{"formula": "tetragonal V5Ga3", "sg": "I-4m2, no. 119", "xc": "r²SCAN+SOC", "N(E) within ~0.2 eV of EF [states/eV per atom]": 0.575}
{"formula": "Hf2CN", "sg": "P4/nmm", "case": "(110) surface, 6.8 Å film", "xc": "mBEEF", "N(E) within ~0.2 eV of EF [states/eV per atom]": 0.203}
{"formula": "V3Cr4", "sg": "R3m", "xc": "GGA-PBEsol", "N(E) within ~0.2 eV of EF [states/eV per atom]": 0.671, "polycrystalline shear modulus in the Voigt-Reuss-Hill approximation [GPa]": 87.44, "Hill Young's modulus EH [GPa]": 234.5, "C11 [GPa]": 349.5, "C12 [GPa]": 179.3, "C13 [GPa]": 205.9}
{"formula": "orthorhombic Y3Sn7", "sg": "Cmmm, no. 65", "xc": "GGA-PBEsol", "N(E) within ~0.2 eV of EF [states/eV per atom]": 0.384}
{"formula": "Pd2GeSi", "sg": "P4mm", "case": "(110) surface, 14.5 Å film", "xc": "HISS", "N(E) within ~0.2 eV of EF [states/eV per atom]": 0.184}
{"formula": "MnB", "sg": "Cmcm", "xc": "HSE", "N(E) within ~0.2 eV of EF [states/eV per atom]": 0.254, "spin polarisation near the Fermi level [%]": -11.67, "maximum local spin moment [μB]": 2.879}
{"formula": "tetragonal AgCu9", "sg": "P4/m, no. 83", "xc": "r²SCAN+D3(BJ)", "N(E) within ~0.2 eV of EF [states/eV per atom]": 0.279}
{"formula": "rhombohedral TiCoSi4", "sg": "R-3m, no. 166", "case": "(11-20) slab, 5.4 Å thick film", "xc": "GGA-PBEsol", "N(E) within ~0.2 eV of EF [states/eV per atom]": 0.613}